InGaAlBAs4 (I-4) was studied in PET-MAD-S 1.6 (machine-learned potential), where its energy of formation equals -0.3 eV/atom. InAl3N3P (Pm) was studied in HSE06, where its volume equals 14 Å³/atom.